Computed values

Compound  Space group  System  Theory  Remark  Result
Zn3Cd2Se3Te2  R3m  -  MACE-MPA-0 (machine-learned potential)  without LO-TO splitting  maximum zone-center phonon frequency (no LO-TO splitting) 212 1/cm
alpha-Ti  P63/mmc  P = 2 GPa  AM05  -  density of states within about 0.2 eV of the Fermi energy 1.089 states/eV per atom; average Fermi velocity 2.717 10⁵ m/s
Pb3Si2C3  P3m1  -  rev-vdW-DF2  -  mean atomic volume 17.8 Å³/atom
MoWO6  Pmm2  -  DFT-PBE  -  formation energy per atom -2.03 eV/atom